formula & symmetry & functional & result \\
\hline
Ga2S3 & R-3m & r2SCAN+rVV10 & minimum optical vibrational frequency -175 cm⁻¹; top of the phonon spectrum at Γ with the LO–TO correction applied 351 cm⁻¹ \\
ClNbO4 & P21/m & r2SCAN+rVV10 & minimum optical vibrational frequency 71 cm⁻¹; top of the phonon spectrum at Γ with the LO–TO correction applied 979 cm⁻¹; summed width of the hyperbolic frequency windows 673 cm⁻¹; lowest polar phonon frequency 97 cm⁻¹ \\
ZrO(OH)2·6H2O & P2/m & r2SCAN+rVV10 & minimum optical vibrational frequency -60 cm⁻¹; top of the phonon spectrum at Γ with the LO–TO correction applied 3804 cm⁻¹ \\
Cs3RbAgI3 & R-3m & r2SCAN+rVV10 & minimum optical vibrational frequency 30 cm⁻¹; top of the phonon spectrum at Γ with the LO–TO correction applied 93 cm⁻¹; vibrational frequency of rubidium moving in phase with its own copies 53 cm⁻¹ \\
SrS4O13 & C2/c & r2SCAN+rVV10 & minimum optical vibrational frequency 28 cm⁻¹; top of the phonon spectrum at Γ with the LO–TO correction applied 1437 cm⁻¹; summed width of the hyperbolic frequency windows 457 cm⁻¹; lowest polar phonon frequency 66 cm⁻¹ \\
CCdN2 & R-3m & r2SCAN+D4 & minimum optical vibrational frequency 201 cm⁻¹; top of the phonon spectrum at Γ with the LO–TO correction applied 2230 cm⁻¹; summed width of the hyperbolic frequency windows 225 cm⁻¹; lowest polar phonon frequency 201 cm⁻¹ \\
BiF3 & P63/mmc & r2SCAN+rVV10 & minimum optical vibrational frequency -14 cm⁻¹; top of the phonon spectrum at Γ with the LO–TO correction applied 465 cm⁻¹ \\
KScSe3Zn & P21/m & r2SCAN+rVV10 & minimum optical vibrational frequency 47 cm⁻¹; top of the phonon spectrum at Γ with the LO–TO correction applied 296 cm⁻¹; summed width of the hyperbolic frequency windows 142 cm⁻¹; lowest polar phonon frequency 47 cm⁻¹ \\